Relaxed structures from a DFT study of an ordered monolayer of the sulfonic acid C12H26O3S (R-SO3H → RSO3* + H*, R = dodecyl, H* on a surface anion) on bare rutile SnO2(110)

They can include metastable forms, forms that only their symmetry keeps from distorting, and reference structures, such as a clean host or a free molecule. Many lattices were held, and may come from another functional. Learned potentials proposed many of the starting structures, and made any amorphous part.

A slab (24 C, 52 H, 38 O, 2 S and 16 Sn atoms), relaxed in rev-vdW-DF2 with the first 24 atoms held:
132
Lattice="5.2423 3.6658 0 -3.8451 5.4987 0 0 0 48" pbc="T T F"
O 0.697 4.582 1
O 3.318 6.415 1
Sn -0.614 3.666 2.164
Sn 2.007 5.498 2.164
O 0.594 1.937 2.285
O 3.216 3.77 2.285
O -1.823 5.394 2.286
O 0.799 7.226 2.286
Sn 2.619 1.833 2.57
Sn 5.24 3.666 2.57
O 0.697 4.582 3.616
O 3.318 6.415 3.616
O 2.619 1.833 4.556
O 5.24 3.666 4.556
Sn 0.696 4.582 5.634
Sn 3.317 6.415 5.634
O 0.139 2.589 5.745
O 2.76 4.421 5.745
O -1.367 4.743 5.744
O 1.254 6.576 5.744
Sn 1.308 0.917 5.898
Sn 3.93 2.749 5.898
O 2.619 1.833 7.166
O 5.24 3.666 7.166
O 0.709 4.58 7.766
O 3.312 6.405 7.768
Sn -0.615 3.661 9.069
Sn 2.01 5.495 9.106
O 0.564 1.98 9.186
O 3.186 3.811 9.208
O -1.783 5.348 9.162
Sn -3.84 5.492 9.245
O 0.826 7.174 9.193
Sn -1.229 7.327 9.272
O -1.916 2.773 10.444
O 0.676 4.569 10.427
O -3.789 5.473 11.283
O -1.238 7.306 11.352
O 2.776 4.412 12.411
Sn 0.721 4.542 12.481
Sn 3.314 6.399 12.523
O 1.249 6.538 12.505
O 0.128 2.585 12.648
Sn 0.13 8.263 12.636
O -1.323 4.7 12.703
Sn -2.541 6.378 12.694
O 2.615 1.902 13.993
O 1.402 9.147 13.951
O 1.034 4.592 14.609
O 2.997 6.139 14.659
H -0.738 6.975 14.75
H 0.186 0.283 15.424
S 1.73 5.711 15.355
O 0.798 6.793 15.643
O 0.331 0.768 16.346
H 2.898 4.106 16.562
O -2.043 4.343 16.912
C 2.269 4.958 16.869
H 0.473 3.799 17.133
H 2.9 5.73 17.34
S -2.738 5.484 17.468
C 1.055 4.549 17.694
H 0.39 5.416 17.838
H 0.537 7.945 17.912
O -1.952 6.46 18.194
C 1.175 8.595 18.535
H 4.457 4.009 18.794
H 2.138 3.119 18.896
C 1.452 3.966 19.047
H -0.369 2.824 19.126
H 2.28 7 19.504
H 1.989 4.724 19.651
C 0.224 3.469 19.806
C 1.665 7.872 19.792
H -0.198 6.795 20.023
H -0.432 4.324 20.06
H -2.923 4.879 20.377
C 0.473 7.416 20.645
H 1.204 1.817 20.779
H 3.725 2.804 20.938
C 0.571 2.678 21.063
H 3.948 5.254 21.128
H 1.47 5.756 21.624
H 1.188 3.303 21.739
C -0.661 2.185 21.816
C 0.861 6.636 21.904
H -1.02 5.577 22.042
H -1.281 3.051 22.118
H 1.509 7.262 22.548
H 0.279 0.469 22.735
C -0.361 6.173 22.704
C -0.323 1.345 23.044
H -0.958 7.056 23.004
H 3.036 3.952 23.14
H 0.577 4.463 23.646
H 0.329 1.934 23.72
C 3.689 4.539 23.816
C -0.02 5.345 23.945
H -1.908 4.292 24.049
H 3.092 5.418 24.127
H 0.633 5.939 24.615
C -1.253 4.881 24.723
H 0.784 8.316 24.727
C 4.036 3.698 25.043
H -1.85 5.762 25.026
H 2.148 2.649 25.171
H -0.321 3.164 25.655
H 4.701 4.284 25.708
C 2.817 3.232 25.836
C -0.919 4.044 25.958
H 2.447 6.636 26.064
H 2.228 4.111 26.16
H -0.269 4.634 26.634
C -2.152 3.576 26.733
H -0.074 7.007 26.719
H -2.759 4.454 27.022
C 3.182 2.382 27.053
H 1.286 1.319 27.213
H -1.205 1.883 27.694
H 3.856 2.964 27.71
C 1.968 1.91 27.849
C -1.814 2.761 27.982
H 1.553 5.356 28.087
H 1.392 2.762 28.245
H -1.172 3.368 28.651
H -1.584 6.774 28.702
C 2.2 5.951 28.759
H 1.597 6.828 29.062
H 3.153 4.235 29.711
C 2.563 5.123 29.991
H 1.666 4.774 30.527
H 3.168 5.713 30.699

A slab (24 C, 52 H, 38 O, 2 S and 16 Sn atoms), relaxed in rev-vdW-DF2 with the first 24 atoms held:
132
Lattice="-6.4663 3.6658 0 -5.2423 -3.6658 0 0 0 48" pbc="T T F"
O -7.167 -0.917 1
O -4.546 0.916 1
Sn -5.856 0 2.164
Sn -3.235 1.833 2.164
O -4.648 -1.729 2.285
O -9.686 -0.105 2.286
O -2.027 0.104 2.285
O -7.065 1.728 2.286
Sn -2.623 -1.833 2.57
Sn -0.002 0 2.57
O -7.167 -0.917 3.616
O -4.546 0.916 3.616
O -2.624 -1.833 4.556
O -0.003 0 4.556
Sn -7.167 -0.917 5.634
Sn -4.546 0.916 5.634
O -5.103 -1.077 5.745
O -9.231 -0.756 5.744
O -2.482 0.756 5.745
O -6.61 1.077 5.744
Sn -3.934 -2.749 5.898
Sn -1.313 -0.916 5.898
O -2.623 -1.833 7.166
O -0.002 0 7.166
O -7.16 -0.916 7.775
O -4.553 0.918 7.775
Sn -5.856 -0.001 9.117
Sn -3.232 1.832 9.087
Sn -5.242 -3.665 9.239
O -4.675 -1.679 9.18
O -9.649 -0.147 9.19
O -2.059 0.144 9.187
O -7.034 1.678 9.192
Sn -2.622 -1.834 9.26
O -7.168 -0.947 10.46
O -4.532 0.934 10.451
O -5.243 -3.651 11.276
O -2.633 -1.828 11.329
O -5.083 -1.048 12.517
Sn -7.145 -0.927 12.545
Sn -4.578 0.952 12.526
O -6.63 1.066 12.454
Sn -1.304 -0.896 12.628
Sn -3.951 -2.763 12.656
O -9.198 -0.764 12.668
O -2.528 0.775 12.695
O -0.035 0.02 13.898
O -9.02 1.752 13.971
H -3.036 -1.492 14.736
O -6.837 -0.719 14.695
O -4.92 0.872 14.688
H -6.621 3.414 15.215
S -5.554 -0.316 15.387
O -4.587 -1.402 15.526
O -6.758 2.895 16.168
H -6.854 0.893 16.918
C -6.038 0.173 17.028
O -1.843 0.97 16.984
H -4.463 1.621 17.316
H -6.441 -0.772 17.429
S -0.966 -0.108 17.395
H -4.446 -2.257 17.709
H -4.001 -0.018 17.734
C -4.832 0.701 17.801
H -10.497 -0.231 18.233
O -8.025 2.489 18.179
C -4.805 -3.118 18.293
C -5.133 0.971 19.282
H -8.798 -1.22 19.45
H -5.989 1.659 19.386
C -5.111 -2.76 19.743
H -5.929 -2.019 19.79
H -5.444 0.034 19.778
H -3.512 -1.308 19.854
H -3.061 0.814 19.877
C -3.893 1.535 19.984
H -0.227 0.009 20.281
H -9.491 0.735 20.279
C -3.848 -2.204 20.403
H -7.751 -0.323 21.534
C -4.09 1.866 21.465
H -4.924 2.582 21.583
C -4.004 -1.868 21.883
H -2.419 -0.404 21.894
H -7.236 -1.949 21.976
H -4.825 -1.137 22.014
H -4.397 0.957 22.014
C -8.064 -1.224 22.1
H -8.358 1.638 22.318
H -4.311 -2.77 22.449
C -2.712 -1.301 22.47
C -8.197 -0.871 23.582
H -6.612 0.604 23.593
H -9.026 -0.152 23.721
H -1.224 0.535 23.912
H -6.086 -1.019 24.032
C -2.801 -0.94 23.951
H -3.62 -0.212 24.101
H -8.488 -1.774 24.152
C -6.909 -0.293 24.172
H -7.141 2.582 24.329
H -3.087 -1.835 24.538
C -1.496 -0.362 24.498
H -5.426 1.544 25.639
C -7.01 0.066 25.655
H -7.837 0.785 25.805
H -5.235 -2.173 25.916
C -1.552 0.002 25.982
H -4.892 -0.075 26.085
H -2.372 0.726 26.15
H -7.289 -0.834 26.232
C -5.716 0.65 26.226
H -11.124 -0.124 26.3
C -5.481 -3.078 26.5
H -1.821 -0.893 26.574
H -9.436 -1.185 27.652
C -5.816 1.023 27.706
H -6.649 1.733 27.841
H -3.981 -1.195 27.87
C -5.493 -2.727 27.989
H -6.329 -2.031 28.196
H -9.813 0.872 28.243
H -6.091 0.127 28.29
H -3.705 0.888 28.261
C -4.525 1.624 28.262
C -4.18 -2.103 28.464
H -0.465 0.032 28.587
H -4.652 1.978 29.298
C -4.176 -1.76 29.953
H -4.985 -1.054 30.201
H -3.224 -1.299 30.26
H -4.325 -2.663 30.567

A slab (24 C, 52 H, 38 O, 2 S and 16 Sn atoms), relaxed in rev-vdW-DF2 with the first 24 atoms held:
132
Lattice="5.2423 3.6658 0 -3.8451 5.4987 0 0 0 48" pbc="T T F"
O 0.697 4.582 1
O 3.318 6.415 1
Sn -0.614 3.666 2.164
Sn 2.007 5.498 2.164
O 0.594 1.937 2.285
O 3.216 3.77 2.285
O -1.823 5.394 2.286
O 0.799 7.226 2.286
Sn 2.619 1.833 2.57
Sn 5.24 3.666 2.57
O 0.697 4.582 3.616
O 3.318 6.415 3.616
O 2.619 1.833 4.556
O 5.24 3.666 4.556
Sn 0.696 4.582 5.634
Sn 3.317 6.415 5.634
O 0.139 2.589 5.745
O 2.76 4.421 5.745
O -1.367 4.743 5.744
O 1.254 6.576 5.744
Sn 1.308 0.917 5.898
Sn 3.93 2.749 5.898
O 2.619 1.833 7.166
O 5.24 3.666 7.166
O 0.695 4.597 7.777
O 3.304 6.421 7.776
Sn -0.618 3.67 9.088
Sn 2.004 5.505 9.121
Sn 2.613 1.841 9.247
O 0.559 1.986 9.168
Sn 5.235 3.674 9.249
O 3.181 3.821 9.18
O -1.796 5.355 9.206
O 0.826 7.189 9.206
O -1.902 2.751 10.455
O 0.687 4.562 10.453
O -0.022 0.045 11.309
O 2.584 1.868 11.3
O 1.244 6.594 12.412
O 2.75 4.44 12.52
Sn 0.688 4.607 12.533
Sn 3.297 6.432 12.541
Sn 1.298 0.935 12.618
Sn 3.92 2.762 12.644
O -1.363 4.736 12.632
O 0.109 2.628 12.702
O -3.818 5.483 13.917
O -1.226 7.31 13.899
O 0.886 4.913 14.651
O 2.939 6.335 14.675
H -3.682 5.473 14.952
H -1.234 7.147 14.959
S 2.195 5.204 15.386
O 3.007 4.036 15.584
O -1.27 6.867 16.304
O -3.33 5.496 16.391
H 1.396 6.912 16.77
C 1.671 5.862 16.957
S -2.083 5.899 17.084
H 0.757 5.292 17.194
O -1.292 4.779 17.573
H -1.552 2.502 17.655
C 2.757 5.722 18.027
H 0.706 2.229 18.106
H 2.951 4.653 18.225
C 1.232 1.347 18.507
H 3.161 2.271 18.751
H 0.504 0.718 19.048
H 1.892 7.43 19.032
C 2.334 6.456 19.311
C 2.427 1.726 19.372
H -0.932 3.535 19.691
H -0.918 6.303 19.719
H 1.531 5.891 19.825
H 1.542 3.51 20.225
C -1.74 3.048 20.267
H -1.331 2.087 20.635
C 2.035 2.582 20.573
H 3.996 3.454 20.807
H -2.591 4.863 21.08
H 1.283 2.049 21.187
C 3.243 2.935 21.434
C -2.102 3.942 21.457
H -0.15 4.848 21.667
H -0.112 7.502 21.779
H 2.384 7.108 22.094
C -0.893 4.335 22.31
H 2.39 4.726 22.29
C 2.9 3.807 22.637
H -0.388 3.421 22.677
H -0.385 1.037 22.823
H -1.743 6.149 23.135
H 2.165 3.279 23.276
C 4.121 4.186 23.47
C -1.233 5.236 23.499
H 0.72 6.153 23.679
H 4.626 3.266 23.822
H -1.968 4.723 24.151
C -0.012 5.634 24.33
H 3.271 5.988 24.313
H 0.502 4.721 24.688
C 3.786 5.074 24.666
H 0.489 2.331 24.834
H -0.865 7.438 25.169
H 3.057 4.551 25.317
C -0.23 1.797 25.487
C -0.346 6.527 25.525
H 1.602 7.458 25.71
H 0.292 0.881 25.821
H -1.075 6.007 26.178
H -1.073 3.587 26.366
C 0.872 6.931 26.357
C -0.553 2.669 26.7
H 1.392 6.022 26.716
H 1.402 3.576 26.853
H 3.844 3.227 27.181
H -1.272 2.136 27.353
C 0.685 3.046 27.511
C 0.518 7.822 27.548
H 1.201 2.123 27.837
H -2.763 5.089 27.767
H -0.213 7.296 28.19
H -0.124 4.84 28.408
C 1.73 8.231 28.384
C 0.388 3.915 28.733
H 2.225 7.351 28.825
H 2.375 4.805 28.887
H 1.444 8.905 29.207
H -0.326 3.386 29.39
C 1.647 4.273 29.523
H 2.147 3.368 29.906
H 1.417 4.92 30.384

A slab (24 C, 52 H, 54 O, 2 S and 24 Sn atoms), relaxed in rev-vdW-DF2 with the first 36 atoms held:
156
Lattice="-9.0874 1.8329 0 1.2239 -7.3316 0 0 0 48" pbc="T T F"
O -0.701 -4.583 1
O -7.167 -0.917 1
O -4.546 0.916 1
Sn -2.011 -5.499 2.164
Sn 0.61 -3.666 2.164
Sn -5.856 0 2.164
O -5.841 -5.604 2.286
O -3.22 -3.771 2.286
O -7.269 -3.562 2.285
O -0.599 -1.938 2.286
O -4.648 -1.729 2.285
O -2.027 0.104 2.285
Sn -5.245 -3.666 2.57
Sn -2.623 -1.833 2.57
Sn -0.002 0 2.57
O -0.701 -4.583 3.616
O -7.167 -0.917 3.616
O -4.546 0.916 3.616
O -5.245 -3.666 4.556
O -2.624 -1.833 4.556
O -0.003 0 4.556
Sn -0.701 -4.582 5.634
Sn -7.167 -0.917 5.634
Sn -4.546 0.916 5.634
O -1.258 -6.576 5.745
O -2.765 -4.422 5.744
O -7.725 -2.91 5.745
O -0.144 -2.589 5.744
O -5.103 -1.077 5.745
O -6.61 1.077 5.744
Sn -6.555 -4.582 5.898
Sn -3.934 -2.749 5.898
Sn -1.313 -0.916 5.898
O -5.245 -3.666 7.166
O -2.623 -1.833 7.166
O -0.002 0 7.166
O -0.7 -4.576 7.769
O -7.169 -0.913 7.776
O -4.544 0.911 7.768
Sn -2.014 -5.495 9.085
Sn -8.474 -1.828 9.094
Sn -5.86 -0.002 9.101
O -5.812 -5.653 9.169
O -3.185 -3.811 9.173
Sn -5.246 -3.667 9.246
O -7.306 -3.514 9.166
O -0.569 -1.976 9.223
O -4.678 -1.678 9.181
O -2.057 0.151 9.221
Sn -7.86 -5.492 9.259
Sn -2.629 -1.832 9.259
O -3.334 -6.401 10.428
O -0.692 -4.574 10.43
O -7.172 -0.922 10.469
O -7.811 -5.493 11.33
O -5.277 -3.651 11.274
O -2.633 -1.865 11.337
O -1.258 -6.592 12.486
Sn -3.325 -6.395 12.497
Sn -0.709 -4.598 12.489
O -2.752 -4.422 12.454
O -5.069 -1.039 12.544
O -7.766 -2.912 12.629
Sn -7.137 -0.948 12.559
Sn -1.296 -0.923 12.581
O -6.599 1.042 12.631
Sn -6.509 -4.56 12.712
Sn -3.984 -2.778 12.677
O -0.125 -2.615 12.685
O 1.143 -7.28 13.977
O -5.222 -3.677 13.961
O -2.613 -1.806 14.004
O -3.035 -6.244 14.629
O -1.044 -4.708 14.634
O -6.851 -1.023 14.648
H -2.229 -2.372 14.713
H -8.868 1.243 14.726
S -2.159 -5.349 15.461
O -8.734 0.123 15.751
H -0.515 -6.923 15.88
S -7.42 -0.534 15.969
H 0.747 -4.481 16.116
O -2.875 -4.339 16.198
C -1.267 -6.457 16.539
H -3.879 -0.786 16.542
H -5.853 -3.006 16.584
O -6.452 0.246 16.696
C -7.783 -2.04 16.844
H -0.747 -5.787 17.242
H -7.453 -4.746 17.296
C -3.315 -0.179 17.271
C -6.566 -2.775 17.396
H -1.57 -1.448 17.382
H -8.47 -1.733 17.652
H -4.059 0.3 17.93
C -7.041 -4.068 18.068
H -3.579 -2.836 18.053
H -6.048 -2.129 18.127
C -2.346 -1.06 18.07
H -5.143 -5.09 18.165
H -1.22 -3.445 18.661
H -8.271 0.648 18.709
C -5.968 -4.822 18.848
H -7.879 -3.831 18.756
C -2.998 -2.244 18.781
H -1.806 -0.437 18.81
H -3.053 -4.996 19.341
C -1.949 -3.141 19.439
H -3.712 -1.881 19.545
H -5.939 0.092 19.453
C -7.761 1.244 19.49
H -5.543 -4.164 19.63
H -0.676 -5.545 20.006
H -7.817 -1.49 20.019
C -2.511 -4.399 20.098
H -1.372 -2.557 20.182
C -6.72 0.372 20.187
H -8.547 1.526 20.219
H -3.725 0.188 20.659
C -1.437 -5.261 20.762
H -5.5 -2.066 20.82
C -7.316 -0.893 20.807
H -3.266 -4.112 20.855
H -6.21 0.96 20.973
C -1.986 -6.527 21.42
H -7.398 -3.622 21.38
H -1.358 -0.31 21.379
H -0.896 -4.659 21.517
C -6.294 -1.767 21.532
H -8.115 -0.606 21.518
H -3.202 -1.916 22.019
C -2.138 -0.033 22.116
H -2.762 -6.245 22.157
H -5.065 -4.167 22.179
C -6.898 -3.021 22.164
H -5.79 -1.169 22.314
H -0.827 -2.411 22.678
H -8.172 1.582 22.69
C -2.676 -1.304 22.775
H -0.404 -6.743 22.877
C -5.87 -3.89 22.889
H -7.695 -2.725 22.875
H -2.642 -4.059 23.338
C -1.587 -2.151 23.438
C -6.462 -5.164 23.492
H -3.441 -1.032 23.53
H -5.849 0.992 23.512
H -5.379 -3.296 23.684
C -2.122 -3.431 24.079
H -7.268 -4.891 24.198
H -1.061 -1.543 24.197
C -6.652 1.297 24.204
H -1.311 -4.033 24.519
H -7.106 0.379 24.611
H -2.844 -3.202 24.881
H -4.955 -5.492 25.039

A slab (24 C, 52 H, 54 O, 2 S and 24 Sn atoms), relaxed in rev-vdW-DF2 with the first 36 atoms held:
156
Lattice="-9.0874 1.8329 0 1.2239 -7.3316 0 0 0 48" pbc="T T F"
O -0.701 -4.583 1
O -7.167 -0.917 1
O -4.546 0.916 1
Sn -2.011 -5.499 2.164
Sn 0.61 -3.666 2.164
Sn -5.856 0 2.164
O -5.841 -5.604 2.286
O -3.22 -3.771 2.286
O -7.269 -3.562 2.285
O -0.599 -1.938 2.286
O -4.648 -1.729 2.285
O -2.027 0.104 2.285
Sn -5.245 -3.666 2.57
Sn -2.623 -1.833 2.57
Sn -0.002 0 2.57
O -0.701 -4.583 3.616
O -7.167 -0.917 3.616
O -4.546 0.916 3.616
O -5.245 -3.666 4.556
O -2.624 -1.833 4.556
O -0.003 0 4.556
Sn -0.701 -4.582 5.634
Sn -7.167 -0.917 5.634
Sn -4.546 0.916 5.634
O -1.258 -6.576 5.745
O -2.765 -4.422 5.744
O -7.725 -2.91 5.745
O -0.144 -2.589 5.744
O -5.103 -1.077 5.745
O -6.61 1.077 5.744
Sn -6.555 -4.582 5.898
Sn -3.934 -2.749 5.898
Sn -1.313 -0.916 5.898
O -5.245 -3.666 7.166
O -2.623 -1.833 7.166
O -0.002 0 7.166
O -0.692 -4.586 7.769
O -7.161 -0.924 7.777
O -4.538 0.902 7.77
Sn -2.007 -5.501 9.085
Sn -8.469 -1.835 9.095
Sn -5.856 -0.007 9.102
O -5.808 -5.66 9.155
O -3.178 -3.817 9.156
Sn -5.237 -3.676 9.242
O -7.299 -3.521 9.183
O -0.563 -1.983 9.205
O -4.675 -1.684 9.194
O -2.052 0.145 9.225
Sn -2.621 -1.84 9.259
Sn -9.079 1.831 9.26
O -3.34 -6.389 10.433
O -0.693 -4.572 10.433
O -7.175 -0.915 10.473
O -5.237 -3.7 11.269
O -2.613 -1.897 11.327
O -9.02 1.798 11.332
O -1.249 -6.619 12.443
Sn -3.309 -6.408 12.499
Sn -0.674 -4.636 12.495
O -2.712 -4.432 12.526
O -5.068 -1.05 12.539
O -7.737 -2.928 12.58
Sn -7.13 -0.957 12.561
Sn -1.29 -0.953 12.594
Sn -6.499 -4.584 12.701
Sn -3.976 -2.791 12.672
O -0.12 -2.647 12.73
O -6.582 1.025 12.669
O -5.235 -3.677 13.948
O 1.16 -7.306 13.968
O -2.649 -1.782 13.975
O -3.023 -6.195 14.643
O -0.84 -4.994 14.683
H -2.402 -2.391 14.722
O -6.918 -1.093 14.661
H -8.834 1.28 14.751
S -2.176 -5.192 15.374
O -2.815 -3.914 15.644
O -8.553 0.28 15.899
S -7.292 -0.489 15.999
H -1.721 -0.205 16.324
H 0.711 -4.344 16.379
H -5.889 -3.051 16.443
H -3.433 -0.694 16.448
O -6.183 0.215 16.601
C -1.86 -5.965 16.948
C -2.641 -0.09 16.922
C -7.665 -1.927 16.984
H -1.129 -5.3 17.438
C -6.426 -2.733 17.356
H -2.831 -5.853 17.461
H -7.45 -4.628 17.552
H -1.266 -2.317 17.789
H -5.011 -5.063 17.874
H -5.739 -2.094 17.939
H -8.181 -1.533 17.877
H -2.972 -2.637 18.119
C -6.833 -3.956 18.179
C -2.392 -0.564 18.36
C -2.097 -2.06 18.474
C -5.645 -4.747 18.721
H -1.549 0.009 18.791
H -7.987 0.749 18.865
H -7.476 -3.637 19.026
H -3.275 -0.322 18.984
H -5.591 0.124 19.123
H -0.668 -4.281 19.395
H -5.026 -4.094 19.367
C -7.317 1.353 19.507
H -2.383 -4.536 19.75
C -1.743 -2.472 19.905
C -6.17 0.473 19.998
C -1.487 -3.97 20.074
H -0.848 -1.911 20.236
H -7.368 -1.318 20.199
H -6.708 -5.659 20.373
H -4.969 -2.027 20.396
H -2.558 -2.165 20.588
H -5.475 1.077 20.615
C -6.651 -0.731 20.808
H -0.052 -6.178 20.969
H -1.758 -6.436 21.342
C -5.526 -1.652 21.277
C -1.119 -4.372 21.503
H -6.76 -3.413 21.5
C -0.86 -5.87 21.662
H -4.348 -4.139 21.717
H -7.224 -0.377 21.688
H -0.221 -3.809 21.82
H -4.797 -1.071 21.876
C -6.032 -2.835 22.102
H -1.93 -4.063 22.189
H -0.596 -0.719 22.531
C -4.926 -3.77 22.588
H -6.174 -5.523 22.758
H -2.293 -1.028 22.906
H -3.764 -6.293 23.03
H -6.596 -2.451 22.976
C -0.482 -6.279 23.086
H -4.208 -3.199 23.21
C -1.41 -0.441 23.229
H 0.405 -5.7 23.408
C -5.456 -4.962 23.386
H -1.297 -5.997 23.779
C -4.356 -5.903 23.875
H 0.247 -2.544 24.103
H -6.036 -4.588 24.25
H -1.438 -2.988 24.448
H -5.995 0.565 24.42
H -3.661 -5.381 24.553
C -1.019 -0.853 24.649
C -0.614 -2.323 24.757
H -0.185 -0.214 24.993
H -1.863 -0.645 25.332
H -0.333 -2.593 25.786

A slab (24 C, 52 H, 54 O, 2 S and 24 Sn atoms), relaxed in rev-vdW-DF2 with the first 36 atoms held:
156
Lattice="-9.0874 1.8329 0 1.2239 -7.3316 0 0 0 48" pbc="T T F"
O -0.701 -4.583 1
O -7.167 -0.917 1
O -4.546 0.916 1
Sn -2.011 -5.499 2.164
Sn 0.61 -3.666 2.164
Sn -5.856 0 2.164
O -5.841 -5.604 2.286
O -3.22 -3.771 2.286
O -7.269 -3.562 2.285
O -0.599 -1.938 2.286
O -4.648 -1.729 2.285
O -2.027 0.104 2.285
Sn -5.245 -3.666 2.57
Sn -2.623 -1.833 2.57
Sn -0.002 0 2.57
O -0.701 -4.583 3.616
O -7.167 -0.917 3.616
O -4.546 0.916 3.616
O -5.245 -3.666 4.556
O -2.624 -1.833 4.556
O -0.003 0 4.556
Sn -0.701 -4.582 5.634
Sn -7.167 -0.917 5.634
Sn -4.546 0.916 5.634
O -1.258 -6.576 5.745
O -2.765 -4.422 5.744
O -7.725 -2.91 5.745
O -0.144 -2.589 5.744
O -5.103 -1.077 5.745
O -6.61 1.077 5.744
Sn -6.555 -4.582 5.898
Sn -3.934 -2.749 5.898
Sn -1.313 -0.916 5.898
O -5.245 -3.666 7.166
O -2.623 -1.833 7.166
O -0.002 0 7.166
O -3.335 -6.406 7.768
O -0.7 -4.57 7.765
O -7.176 -0.903 7.774
Sn -2.013 -5.497 9.082
Sn 0.61 -3.655 9.098
Sn -5.862 0.003 9.091
O -5.811 -5.636 9.241
O -3.196 -3.819 9.193
O -7.3 -3.51 9.208
O -0.565 -1.974 9.19
Sn -2.628 -1.829 9.243
O -4.688 -1.68 9.151
O -2.058 0.158 9.159
Sn 1.214 -7.325 9.26
Sn -5.244 -3.653 9.265
O -0.696 -4.585 10.415
O -4.546 0.891 10.435
O -7.148 -0.918 10.461
O -2.672 -1.783 11.269
O -0.009 -0.013 11.334
O -5.255 -3.571 11.354
O -0.158 -2.598 12.449
O -1.237 -6.548 12.463
Sn -0.723 -4.562 12.48
O -2.789 -4.423 12.456
Sn -7.194 -0.893 12.545
Sn -4.518 0.912 12.499
Sn -6.558 -4.558 12.602
O -7.751 -2.894 12.598
O -6.582 1.096 12.633
Sn -3.886 -2.695 12.701
O -5.147 -1.038 12.738
Sn -1.352 -0.936 12.67
O -7.866 -5.43 13.986
O -5.26 -3.661 14.023
O -2.611 -1.8 13.965
O -2.984 -6.206 14.633
O -0.976 -4.69 14.595
O -7.621 -1.028 14.605
H -4.885 -4.238 14.731
H -8.57 1.482 14.739
S -2.075 -5.288 15.439
H -5.027 -0.803 15.618
O -7.166 1.089 15.744
S -7.309 -0.366 15.95
H -2.224 0.04 15.956
O -2.847 -4.304 16.154
H -5.974 -2.211 16.165
H 0.783 -5.577 16.269
C -5.76 -1.147 16.365
C -1.195 -6.379 16.546
O -8.304 -0.75 16.925
C 0.086 -5.761 17.105
H -3.332 -1.718 17.122
H -1.923 -6.616 17.338
H -0.123 -4.78 17.562
H -6.31 -4.44 17.629
H -0.458 -0.403 17.705
H -4.363 -2.931 17.847
C -5.256 -0.97 17.789
C -4.035 -1.882 17.96
H -5.005 0.088 17.984
C 0.724 -6.711 18.123
H -1.4 -2.392 18.441
C -6.949 -4.465 18.532
H -6.049 -1.245 18.508
H -6.962 -3.439 18.95
H 0.083 -6.768 19.025
H -4.27 -5.185 18.979
H -2.345 -3.678 19.188
H -7.649 0.867 19.15
C -2.038 -2.623 19.314
C -3.282 -1.733 19.278
H -2.986 -0.676 19.426
C -6.342 -5.435 19.548
H -8.424 -1.266 19.721
C -4.885 -5.142 19.901
H -3.951 -1.981 20.125
H -4.796 -4.105 20.277
H -2.229 -5.927 20.408
H -6.949 -5.416 20.476
H -0.256 -4.418 20.46
C 0.038 -3.358 20.597
C -1.215 -2.482 20.592
H -5.641 0.185 20.574
H -0.92 -1.423 20.725
C -4.319 -6.107 20.943
H -6.328 -2.02 21.052
C -2.861 -5.841 21.316
H -1.843 -2.734 21.47
H -2.754 -4.795 21.661
H -7.291 -3.336 21.734
H -0.255 -6.684 21.8
H -4.94 -6.055 21.859
C -6.987 -2.285 21.903
C -8.226 -1.391 21.877
H -7.92 -0.336 22.007
H -3.713 -0.503 22.066
H -4.277 -2.797 22.408
C -3.557 0.543 22.393
C -0.855 -6.587 22.727
H 0.222 -3.462 22.751
H -5.275 -4.135 22.984
H -0.695 -5.551 23.086
C -4.961 -3.102 23.222
C -6.192 -2.194 23.206
H -8.545 1.684 23.173
H -4.161 0.669 23.313
H -1.723 -1.273 23.409
H -5.882 -1.146 23.379
C -1.553 -0.242 23.77
H -6.853 -2.459 24.053
C -0.07 -0.05 24.086
H -7.743 -4.548 24.507
H -3.318 -3.736 24.519
C -4.212 -3.093 24.553
H -2.146 -0.141 24.698
H -3.882 -2.075 24.817
H -8.795 1.038 24.811
H -4.857 -3.457 25.37

A slab (12 C, 26 H, 35 O, 1 S and 16 Sn atoms), relaxed in rev-vdW-DF2 with the first 24 atoms held:
90
Lattice="5.2423 3.6658 0 -3.8451 5.4987 0 0 0 48" pbc="T T F"
O 0.697 4.582 1
O 3.318 6.415 1
Sn -0.614 3.666 2.164
Sn 2.007 5.498 2.164
O 0.594 1.937 2.285
O 3.216 3.77 2.285
O -1.823 5.394 2.286
O 0.799 7.226 2.286
Sn 2.619 1.833 2.57
Sn 5.24 3.666 2.57
O 0.697 4.582 3.616
O 3.318 6.415 3.616
O 2.619 1.833 4.556
O 5.24 3.666 4.556
Sn 0.696 4.582 5.634
Sn 3.317 6.415 5.634
O 0.139 2.589 5.745
O 2.76 4.421 5.745
O -1.367 4.743 5.744
O 1.254 6.576 5.744
Sn 1.308 0.917 5.898
Sn 3.93 2.749 5.898
O 2.619 1.833 7.166
O 5.24 3.666 7.166
O 0.697 4.599 7.766
O 3.299 6.421 7.772
O 0.561 1.991 9.15
Sn -0.617 3.671 9.068
Sn 2.001 5.504 9.109
Sn -0.004 0.007 9.238
O 3.175 3.818 9.191
O -1.787 5.357 9.192
O 0.817 7.182 9.221
Sn 2.606 1.84 9.279
O -1.901 2.757 10.445
O 0.687 4.552 10.431
O 0.002 0.054 11.264
O 2.548 1.864 11.374
O 1.232 6.575 12.406
O 2.741 4.445 12.527
Sn 0.696 4.595 12.492
Sn 3.293 6.438 12.518
Sn 3.957 2.787 12.62
Sn 1.247 0.904 12.717
O 0.109 2.642 12.735
O -1.349 4.745 12.658
O 5.193 3.656 13.945
O 2.629 1.86 14.036
O 2.9 6.416 14.634
O 0.924 4.857 14.657
H -0.792 6.808 14.731
H 3.325 3.817 15.527
S 1.914 5.653 15.488
C 2.939 4.466 16.329
H -0.679 2.222 16.442
O 1.213 6.507 16.414
H -3.626 5.396 16.504
H 2.266 3.885 16.981
C 4.097 5.122 17.086
C -0.104 0.392 17.437
H -1.332 4.935 17.484
H 1.583 1.743 17.561
H 3.722 5.634 17.989
H 0.828 8.764 18.053
C 1.117 0.941 18.169
C -1.69 5.352 18.446
H 0.812 4.233 18.652
H 0.032 6.63 18.711
H -2.182 4.512 18.975
H 0.81 1.416 19.121
C -0.497 5.835 19.267
C 0.485 4.714 19.595
H 3.032 3.618 19.675
H 2.211 5.998 19.823
H -0.038 3.924 20.17
H -0.857 6.293 20.207
C 1.712 5.179 20.379
C 2.715 4.058 20.641
H 1.44 8.504 20.616
H -0.807 1.681 20.894
H 2.212 3.239 21.191
H 1.388 5.619 21.341
C 3.953 4.5 21.421
C 1.128 8.876 21.609
H -2.388 6.501 21.936
H 0.638 8.02 22.11
H 3.646 4.892 22.41
C -2.885 5.638 22.409
H -2.144 4.825 22.482
H -3.161 5.936 23.433
